{"formula": "Al₅PBi₂Sb₂", "sg": "No. 160", "case": "under biaxial strain of +1.6% in the (0001) plane", "xc": "GAM", "average volume per atom [Å³ per atom]": 30.9}
{"formula": "Ag2AuTlTiO4", "sg": "P-42m", "xc": "HSE12", "average volume per atom [Å³ per atom]": 20.5}
{"formula": "Zr₈Si₃Ge", "sg": "No. 89", "xc": "DFT (PBEsol)", "remark": "without LO-TO splitting", "highest optical phonon frequency at Γ [1/cm]": 335}
{"formula": "SnMg3O4", "sg": "P-4m2", "xc": "HSE06 hybrid DFT", "average volume per atom [Å³ per atom]": 13.5}
{"formula": "HfRu₂P₂", "sg": "No. 139", "xc": "WC", "average volume per atom [Å³ per atom]": 14.5}
{"formula": "Al₄PAsSb₂", "sg": "No. 160", "case": "+1.2% shear, axes [11̄00] and [112̄0]", "xc": "HSE06 hybrid DFT", "computed E_gap [eV]": 1.13}
{"formula": "SrCuAgGeS3Se", "sg": "P1", "case": "at 8 GPa", "xc": "r2SCAN meta-GGA", "computed E_gap [eV]": 0.94}
{"formula": "Cd₅S₃SeTe", "sg": "No. 160", "xc": "PET-OMat-S (machine-learned potential)", "average volume per atom [Å³ per atom]": 28.8}
{"formula": "full-Heusler MnCo₂Si", "case": "under biaxial strain of -1% in the (001) plane", "xc": "PBEsol+SOC", "computed E_gap [eV]": 0.00, "measured": "unstrained MnCo2Si (full-Heusler, Fm-3m): band gap 0 eV (metallic, no gap)"}
{"formula": "SrHg₂Al₂", "sg": "No. 139", "xc": "HSE06 hybrid DFT", "remark": "without LO-TO splitting", "highest optical phonon frequency at Γ [1/cm]": 216}
{"formula": "AgLa", "sg": "Pm-3m", "xc": "AM05", "electronic DOS in a window of about ±0.2 eV centered on the Fermi energy [states/eV per atom]": 1.115, "Fermi-surface average of vF [10⁵ m/s]": 4.486}
{"formula": "thortveitite-type In2Ge2O7", "sg": "C2/m", "case": "+1.2% shear strain between [100] and [010]", "xc": "SCAN+rVV10", "strain-induced change in total energy [meV per atom]": 0.100, "tangential stress [GPa]": 0.496}
{"formula": "stannite Cu₂MnSnS₄", "sg": "No. 121", "case": "under biaxial strain of +1% in the (110) plane", "xc": "PET-OMat-S (machine-learned potential)", "remark": "without LO-TO splitting", "highest optical phonon frequency at Γ [1/cm]": 312}
{"formula": "Ni₂CuMg₃", "sg": "No. 164", "xc": "r2SCAN meta-GGA", "average volume per atom [Å³ per atom]": 14.2}
{"formula": "CaMgO2", "sg": "Pmmn", "xc": "r²SCAN+D3(BJ)-ATM", "static dielectric constant": 23.1}
{"formula": "CeIr", "sg": "P63/mmc", "xc": "PBEsol+U", "electronic DOS in a window of about ±0.2 eV centered on the Fermi energy [states/eV per atom]": 2.143, "Fermi-surface average of vF [10⁵ m/s]": 1.396}